First-principles data

aluminum nitride AlN, magnesium–yttrium defect pair (Mg_Al–Y_Al), in its lowest form at each charge; HSEsol (remark: not checked against measurements); algebraically smallest eigenvalue of Pij, the elastic dipole tensor, in the -1 charge state with EF at the valence-band edge (positive if the crystal expands): 10.0 eV; middle of the three eigenvalues of the elastic dipole P, charge state q = -1, Fermi level pinned at the VBM, P > 0 for expansion: 29.6 eV; P_max(q = -1, EF = E_VBM), largest eigenvalue of the elastic dipole tensor (positive = expansion): 30.9 eV
α-Al2O3, carbon–silicon defect pair (C_O–Si_Al), in its lowest form at each charge; DFT-r2SCAN (remark: the supercell may bias an open shell's anisotropy; not checked against measurements); algebraically smallest eigenvalue of Pij, the elastic dipole tensor, in the +1 charge state with EF at the valence-band edge (positive if the crystal expands): -2.1 eV; middle of the three eigenvalues of the elastic dipole P, charge state q = +1, Fermi level pinned at the VBM, P > 0 for expansion: 1.6 eV; P_max(q = +1, EF = E_VBM), largest eigenvalue of the elastic dipole tensor (positive = expansion): 12.3 eV